DFT results

crystal, symmetry, case, functional, remark, energy of formation [eV per atom]
InGaAlSe₃, Cm, -, optB88-vdW, doubtful: it includes the strain energy of another functional's geometry, -0.64
HfZrAg, P4/nmm, -, RPA@r2SCAN, -, -0.09
TlICl₆, R3̄m, -, r2SCAN, -, -0.43
BaPd₂AsSb, I4/mmm, -, PET-OMAD-S (machine-learned potential), -, -0.78
ZrTi₂S, Cmcm, -, r2SCAN, -, -1.00
MoPd₂, Immm, -, HSE06, doubtful: it includes the strain energy of another functional's geometry, -0.11
Cs₂TeCl₄Br₂, I4/mmm, -, PET-MAD-S 1.6 (machine-learned potential), -, -1.49
Ge₃Pb₄C₃, R3m, -, PBEsol, -, 0.69
Y₃Sc₂Al₂N₇, I4/mmm, -, PBEsol, -, -1.57
Cs₂Li₄MoO₆, P3̄m1, -, r2SCAN, -, -1.95
C₁₆H₄Cl₄P₄, P1̄, -, r2SCAN, doubtful: it includes the strain energy of another functional's geometry, 0.12
PbGe₄Se₅, Immm, -, OFR2, doubtful: it includes the strain energy of another functional's geometry, -0.24
BeHg3S4, P-43m, -, HSE06, doubtful: two programs disagree under PBEsol, -0.40
Ba₃SiO, Pm3̄m, -, r2SCAN, -, -1.38
Hf3NbC2Si2, P-3m1, P-3m1 order with 0% unlike pairs, PET-MAD-S 1.6 (machine-learned potential), -, -0.80
AgCu2PbSe4, I-42m, -, PBEsol, -, -0.15
WCo₂Ni, P4/mmm, -, LDA, doubtful: it includes the strain energy of another functional's geometry, -0.11
MgCo3V4O12, Im-3, -, BEEF-vdW, doubtful: it includes the strain energy of another functional's geometry, -1.85
AgAl₃Bi₂Se₂, P4̄m2, -, PBEsol+D3(BJ), doubtful: it includes the strain energy of another functional's geometry, -0.06
Y3Lu3Zn2N2, R-3m, -, PBEsol, -, -0.86
ScTlTe2O8, P-3m1, -, PBEsol, -, -1.39
TiRu₂Al₅, Cm, -, TM, doubtful: it includes the strain energy of another functional's geometry, -0.31
CoAu₃, I4/mmm, -, r2SCAN, not the ground state, 0.15
Pb₂CdO₂I₂, C2/m, -, rVV10, -, -1.18